In₂AsP in I4̄2d, no. 122
functional: r2SCAN+rVV10 shifted to the HSE06 gap
calculated onset energy in excess of the band gap Eg: 0.06 eV
direct-transition absorption onset at α = 10 × 10⁴ cm⁻¹: 2.35 eV
α at 589 nm (direct transitions only): 7.4 per μm
ideal solar cell efficiency for a 0.5 μm thick absorber with direct absorption only: 27.7 %

Rb₂ZnSnTe₄ in I4̄2m, no. 121
functional: r2SCAN+rVV10 shifted to the HSE06 gap
calculated onset energy in excess of the band gap Eg: 0.81 eV
direct-transition absorption onset at α = 10 × 10⁴ cm⁻¹: 2.43 eV
α at 589 nm (direct transitions only): 0.082 per μm
ideal solar cell efficiency for a 0.5 μm thick absorber with direct absorption only: 10.6 %

Mo₃SeCl₇ in P3m1, no. 156
functional: r2SCAN+U+rVV10 shifted to the HSE06 gap
calculated onset energy in excess of the band gap Eg: 0.07 eV
direct-transition absorption onset at α = 10 × 10⁴ cm⁻¹: 3.09 eV
α at 589 nm (direct transitions only): 0.00 per μm
ideal solar cell efficiency for a 0.5 μm thick absorber with direct absorption only: 12.7 %

Tl4HgF4 in I4/m
functional: r2SCAN+rVV10 shifted to the HSE06 gap
calculated onset energy in excess of the band gap Eg: 0.81 eV
direct-transition absorption onset at α = 10 × 10⁴ cm⁻¹: 3.51 eV
α at 589 nm (direct transitions only): 0.00 per μm
ideal solar cell efficiency for a 0.5 μm thick absorber with direct absorption only: 1.8 %

AgPd2S3 in P-3m1
functional: r2SCAN shifted to the HSE06 gap
calculated onset energy in excess of the band gap Eg: 0.27 eV
direct-transition absorption onset at α = 10 × 10⁴ cm⁻¹: 0.95 eV
α at 589 nm (direct transitions only): 31 per μm
ideal solar cell efficiency for a 0.5 μm thick absorber with direct absorption only: 13.7 %

ScTaCo₂Bi₂ in Pmn2₁, no. 31
functional: r2SCAN shifted to the HSE06 gap
calculated onset energy in excess of the band gap Eg: 0.54 eV
direct-transition absorption onset at α = 10 × 10⁴ cm⁻¹: 1.81 eV
α at 589 nm (direct transitions only): 29 per μm
ideal solar cell efficiency for a 0.5 μm thick absorber with direct absorption only: 19.2 %

Ag2PdF6 in P-31m
functional: r2SCAN shifted to the HSE06 gap
calculated onset energy in excess of the band gap Eg: 0.04 eV
direct-transition absorption onset at α = 10 × 10⁴ cm⁻¹: 2.33 eV
α at 589 nm (direct transitions only): 0.00 per μm
ideal solar cell efficiency for a 0.5 μm thick absorber with direct absorption only: 15.9 %

RbRh₅S₈ in C2/m, no. 12
functional: r2SCAN shifted to the HSE06 gap
calculated onset energy in excess of the band gap Eg: 0.32 eV
direct-transition absorption onset at α = 10 × 10⁴ cm⁻¹: 1.81 eV
α at 589 nm (direct transitions only): 22 per μm
ideal solar cell efficiency for a 0.5 μm thick absorber with direct absorption only: 21.9 %

GeSb₄S₇ in P3̄m1, no. 164
functional: r2SCAN+rVV10 shifted to the HSE06 gap
calculated onset energy in excess of the band gap Eg: 0.37 eV
direct-transition absorption onset at α = 10 × 10⁴ cm⁻¹: 1.52 eV
α at 589 nm (direct transitions only): 33 per μm
ideal solar cell efficiency for a 0.5 μm thick absorber with direct absorption only: 20.7 %

Cu₂SnTe₂ in C2/c, no. 15
functional: r2SCAN+rVV10 shifted to the HSE06 gap
calculated onset energy in excess of the band gap Eg: 0.23 eV
direct-transition absorption onset at α = 10 × 10⁴ cm⁻¹: 0.91 eV
ideal solar cell efficiency for a 0.5 μm thick absorber with direct absorption only: 7.9 %

TlBeInF4 in P21/m
functional: r2SCAN shifted to the HSE06 gap
calculated onset energy in excess of the band gap Eg: 0.36 eV
direct-transition absorption onset at α = 10 × 10⁴ cm⁻¹: 2.84 eV
α at 589 nm (direct transitions only): 0.00 per μm
ideal solar cell efficiency for a 0.5 μm thick absorber with direct absorption only: 5.6 %

NaCrBr4 in C2/m
functional: r2SCAN+U+rVV10 shifted to the HSE06 gap
calculated onset energy in excess of the band gap Eg: 0.60 eV
direct-transition absorption onset at α = 10 × 10⁴ cm⁻¹: 3.07 eV
α at 589 nm (direct transitions only): 0.00 per μm
ideal solar cell efficiency for a 0.5 μm thick absorber with direct absorption only: 5.7 %

Al₂CO in P4̄m2, no. 115
functional: r2SCAN shifted to the HSE06 gap
calculated onset energy in excess of the band gap Eg: 0.96 eV
direct-transition absorption onset at α = 10 × 10⁴ cm⁻¹: 4.84 eV
α at 589 nm (direct transitions only): 0.00 per μm
ideal solar cell efficiency for a 0.5 μm thick absorber with direct absorption only: 3.9 %

LaAuTe₂ in P4̄2₁m, no. 113
functional: r2SCAN+rVV10 shifted to the HSE06 gap
calculated onset energy in excess of the band gap Eg: 0.14 eV
direct-transition absorption onset at α = 10 × 10⁴ cm⁻¹: 2.10 eV
α at 589 nm (direct transitions only): 10 per μm
ideal solar cell efficiency for a 0.5 μm thick absorber with direct absorption only: 26.4 %

BaAgAuGeS₄ in C2, no. 5
functional: r2SCAN+rVV10 shifted to the HSE06 gap
calculated onset energy in excess of the band gap Eg: 1.19 eV
direct-transition absorption onset at α = 10 × 10⁴ cm⁻¹: 3.30 eV
α at 589 nm (direct transitions only): 0.37 per μm
ideal solar cell efficiency for a 0.5 μm thick absorber with direct absorption only: 11.7 %

AmB4O8 in C2/c
functional: r2SCAN shifted to the HSE06 gap
calculated onset energy in excess of the band gap Eg: 0.04 eV
direct-transition absorption onset at α = 10 × 10⁴ cm⁻¹: 2.07 eV
α at 589 nm (direct transitions only): 9.6 per μm
ideal solar cell efficiency for a 0.5 μm thick absorber with direct absorption only: 24.3 %

BePo in P6₃mc, no. 186
functional: r2SCAN+rVV10 shifted to the HSE06 gap
calculated onset energy in excess of the band gap Eg: 0.26 eV
direct-transition absorption onset at α = 10 × 10⁴ cm⁻¹: 3.56 eV
α at 589 nm (direct transitions only): 0.00 per μm
ideal solar cell efficiency for a 0.5 μm thick absorber with direct absorption only: 9.2 %

GaSb₃Se₆ in Cmc2₁, no. 36
functional: r2SCAN+rVV10 shifted to the HSE06 gap
calculated onset energy in excess of the band gap Eg: 0.17 eV
direct-transition absorption onset at α = 10 × 10⁴ cm⁻¹: 2.09 eV
α at 589 nm (direct transitions only): 11 per μm
ideal solar cell efficiency for a 0.5 μm thick absorber with direct absorption only: 27.4 %

Mn₅Sb(PO₄)₆ in P1, no. 1
functional: r2SCAN+U shifted to the HSE06 gap
calculated onset energy in excess of the band gap Eg: 0.10 eV
direct-transition absorption onset at α = 10 × 10⁴ cm⁻¹: 3.19 eV
α at 589 nm (direct transitions only): 0.00 per μm
ideal solar cell efficiency for a 0.5 μm thick absorber with direct absorption only: 8.1 %

PmSmY₂N₄ in P2/m, no. 10
functional: r2SCAN shifted to the HSE06 gap
remark: 4f levels left out
calculated onset energy in excess of the band gap Eg: 0.25 eV
direct-transition absorption onset at α = 10 × 10⁴ cm⁻¹: 1.21 eV
α at 589 nm (direct transitions only): 22 per μm
ideal solar cell efficiency for a 0.5 μm thick absorber with direct absorption only: 22.1 %

AcMgGeBr in R-3m
functional: r2SCAN+rVV10 shifted to the HSE06 gap
calculated onset energy in excess of the band gap Eg: 0.21 eV
direct-transition absorption onset at α = 10 × 10⁴ cm⁻¹: 2.08 eV
α at 589 nm (direct transitions only): 12 per μm
ideal solar cell efficiency for a 0.5 μm thick absorber with direct absorption only: 25.8 %

Ce₂(CN₂)NBr in Cmmm, no. 65
functional: r2SCAN shifted to the HSE06 gap
calculated onset energy in excess of the band gap Eg: 0.04 eV
direct-transition absorption onset at α = 10 × 10⁴ cm⁻¹: 2.21 eV
α at 589 nm (direct transitions only): 6.0 per μm
ideal solar cell efficiency for a 0.5 μm thick absorber with direct absorption only: 22.5 %

Mg₂Co₃CrS₈ in R3̄m, no. 166
functional: r2SCAN shifted to the HSE06 gap
calculated onset energy in excess of the band gap Eg: 0.45 eV
direct-transition absorption onset at α = 10 × 10⁴ cm⁻¹: 2.66 eV
α at 589 nm (direct transitions only): 0.00 per μm
ideal solar cell efficiency for a 0.5 μm thick absorber with direct absorption only: 12.2 %

AgAu₃S₂ in R3̄m, no. 166
functional: r2SCAN+rVV10 shifted to the HSE06 gap
calculated onset energy in excess of the band gap Eg: 0.02 eV
direct-transition absorption onset at α = 10 × 10⁴ cm⁻¹: 2.72 eV
α at 589 nm (direct transitions only): 0.00 per μm
ideal solar cell efficiency for a 0.5 μm thick absorber with direct absorption only: 14.8 %

Hg₂IrBr₈ in C2/m, no. 12
functional: r2SCAN+rVV10 shifted to the HSE06 gap
calculated onset energy in excess of the band gap Eg: 0.07 eV
direct-transition absorption onset at α = 10 × 10⁴ cm⁻¹: 0.95 eV
α at 589 nm (direct transitions only): 3.1 per μm
ideal solar cell efficiency for a 0.5 μm thick absorber with direct absorption only: 26.8 %

MgP₂ in P2₁/c, no. 14
functional: r2SCAN shifted to the HSE06 gap
calculated onset energy in excess of the band gap Eg: 0.13 eV
direct-transition absorption onset at α = 10 × 10⁴ cm⁻¹: 3.17 eV
α at 589 nm (direct transitions only): 2.1 per μm
ideal solar cell efficiency for a 0.5 μm thick absorber with direct absorption only: 26.2 %

KSmGeSe₄ in P2₁, no. 4
functional: r2SCAN+rVV10 shifted to the HSE06 gap
remark: 4f levels left out
calculated onset energy in excess of the band gap Eg: 0.19 eV
direct-transition absorption onset at α = 10 × 10⁴ cm⁻¹: 3.30 eV
α at 589 nm (direct transitions only): 0.00 per μm
ideal solar cell efficiency for a 0.5 μm thick absorber with direct absorption only: 8.5 %

K₂Cu₂ZrTe₄ in C222, no. 21
functional: r2SCAN+rVV10 shifted to the HSE06 gap
calculated onset energy in excess of the band gap Eg: 0.53 eV
direct-transition absorption onset at α = 10 × 10⁴ cm⁻¹: 2.46 eV
α at 589 nm (direct transitions only): 0.67 per μm
ideal solar cell efficiency for a 0.5 μm thick absorber with direct absorption only: 16.3 %

RbBaAsSe₄ in P2₁/m, no. 11
functional: r2SCAN+rVV10 shifted to the HSE06 gap
calculated onset energy in excess of the band gap Eg: 0.10 eV
direct-transition absorption onset at α = 10 × 10⁴ cm⁻¹: 2.68 eV
α at 589 nm (direct transitions only): 3.6 per μm
ideal solar cell efficiency for a 0.5 μm thick absorber with direct absorption only: 23.9 %

KTlS₃ in Cmc2₁, no. 36
functional: r2SCAN+rVV10 shifted to the HSE06 gap
calculated onset energy in excess of the band gap Eg: 0.08 eV
direct-transition absorption onset at α = 10 × 10⁴ cm⁻¹: 2.82 eV
α at 589 nm (direct transitions only): 3.4 per μm
ideal solar cell efficiency for a 0.5 μm thick absorber with direct absorption only: 26.4 %

CsNa₂P in Pmmn, no. 59
functional: r2SCAN+rVV10 shifted to the HSE06 gap
calculated onset energy in excess of the band gap Eg: 0.27 eV
direct-transition absorption onset at α = 10 × 10⁴ cm⁻¹: 2.15 eV
α at 589 nm (direct transitions only): 9.3 per μm
ideal solar cell efficiency for a 0.5 μm thick absorber with direct absorption only: 25.3 %

BaSn₂O₃ in Pca2₁, no. 29
functional: r2SCAN+rVV10 shifted to the HSE06 gap
calculated onset energy in excess of the band gap Eg: 0.11 eV
direct-transition absorption onset at α = 10 × 10⁴ cm⁻¹: 2.44 eV
α at 589 nm (direct transitions only): 5.4 per μm
ideal solar cell efficiency for a 0.5 μm thick absorber with direct absorption only: 21.9 %